{"formula": "Cu₂NiSnO₄", "sg": "P2/m, #10", "case": "spins up-down-up-down", "xc": "DFT-PBEsol", "magnetic moment [μ_B/atom]": 0.00}
{"formula": "Sn₅Pb₃Si₂", "sg": "Imm2, #44", "xc": "DFT-PBEsol", "N(E) within ~0.2 eV of E_F [states/eV per atom]": 0.162}
{"formula": "MgLa2GeO6", "sg": "R-3", "xc": "DFT-PBEsol", "remark": "doubtful: the cell is unstable against strain in DFT", "elastic stiffness constant C11 [GPa]": 247.2, "elastic stiffness constant C12 [GPa]": 149.0, "elastic stiffness constant C13 [GPa]": 93.05, "elastic stiffness constant C33 [GPa]": 305.1, "elastic stiffness constant C44 [GPa]": 35.34}
{"formula": "C4H8N10S8", "sg": "P-1", "xc": "rev-vdW-DF2", "remark": "doubtful", "m_e* [mₑ]": 1.90}